{"formula": "tetragonal FeMgMnV", "sg": "P42/mmc", "xc": "r2SCAN-L", "remark": "doubtful", "calculated bandgap energy [eV]": 0.00}
{"formula": "Cd4Hf3SnO12", "sg": "P-1", "xc": "LDA", "calculated bandgap energy [eV]": 2.06}
{"formula": "Pd8Zn2Pb", "sg": "C2/m", "xc": "r2SCAN", "calculated bandgap energy [eV]": 0.00}
{"formula": "monoclinic CGeSi4Sn2", "sg": "Pm", "case": "at 6 GPa", "xc": "AM05", "calculated bandgap energy [eV]": 0.00}
{"formula": "trigonal Al6GaN8Sc", "sg": "P3m1", "case": "+3.6% uniaxial strain along [0001], other dimensions held", "xc": "HSE06", "calculated bandgap energy [eV]": 3.61}
{"formula": "tetragonal GaMoRh6", "sg": "P4/mmm", "case": "+1.2% uniaxial strain along [100]", "xc": "HSE06", "calculated bandgap energy [eV]": 0.00}
{"formula": "trigonal Ag3LaSb2", "sg": "P-3m1", "case": "+1.12% shear strain between [1-100] and [11-20]", "xc": "SCAN", "calculated bandgap energy [eV]": 0.00}
{"formula": "rhombohedral antimony tritelluride", "xc": "HSE06+D3", "calculated bandgap energy [eV]": 0.37, "experiment": "band gap 0.3 eV (tetradymite, 298 K)"}
{"formula": "tetragonal GeO8Zr3", "sg": "I-42m", "xc": "HSE12", "calculated bandgap energy [eV]": 6.27}
{"formula": "Ta4AuHgC2", "sg": "P-6m2", "case": "on the lattice of Hf4AuHgC2", "xc": "MS-B86bl", "calculated bandgap energy [eV]": 0.00}
{"formula": "monoclinic Al15Hf5La3O37", "sg": "Cc", "xc": "LDA", "remark": "doubtful: the cells may differ in a second way, such as a distortion that only some of them made, so their differences needn't come from the stated change", "calculated bandgap energy [eV]": 3.93}
{"formula": "rhombohedral AlAsIn4N4", "sg": "R3m", "case": "+1.2% uniaxial strain along [0001]", "xc": "HSE06", "calculated bandgap energy [eV]": 0.00}
{"formula": "cubic BaGe2O6Pb", "sg": "Fm-3m", "xc": "MN15-L", "calculated bandgap energy [eV]": 0.31}
{"formula": "orthorhombic Cu2HgS2Se2Sn", "sg": "Fmm2", "case": "+0.8% biaxial strain in the (001) plane", "xc": "HSE06", "calculated bandgap energy [eV]": 0.53}
{"formula": "monoclinic I3OSb", "sg": "C2/m", "xc": "HSE06+D3(BJ)", "calculated bandgap energy [eV]": 0.00}
{"formula": "tetragonal magnesium acetylide (MgC2)", "sg": "P42/mnm", "case": "+1.5% biaxial strain in the (110) plane, other dimensions held", "xc": "AM05", "calculated bandgap energy [eV]": 2.57}
{"formula": "tetragonal Ag3Al2InSe6", "sg": "I-4", "xc": "HSEsol", "calculated bandgap energy [eV]": 1.68}
{"formula": "rhombohedral Ag2Cl6Sn", "sg": "R-3", "xc": "RS-DDH", "calculated bandgap energy [eV]": 4.00}
{"formula": "tetragonal As2SiSn", "sg": "I-42d", "xc": "HSEsol", "calculated bandgap energy [eV]": 0.00}
{"formula": "rhombohedral AlIn3N5Y", "sg": "R3m", "xc": "HISS", "calculated bandgap energy [eV]": 2.01}
{"formula": "tetragonal FeNi2V", "sg": "P4/mmm", "case": "+1% biaxial strain in the (001) plane", "xc": "LDA", "remark": "doubtful", "calculated bandgap energy [eV]": 0.00}
{"formula": "monoclinic FePd", "sg": "C2/m", "xc": "PBEsol", "calculated bandgap energy [eV]": 0.00}
{"formula": "Sc4GeSe3", "sg": "P2/c", "case": "-3% biaxial strain in the (001) plane", "xc": "r2SCAN", "calculated bandgap energy [eV]": 0.00}
{"formula": "Cu2CdSnTe4", "sg": "P1", "xc": "PBEsol", "remark": "doubtful: it relaxed to a cell whose proportions differ from the given one's by over 8%", "calculated bandgap energy [eV]": 0.00}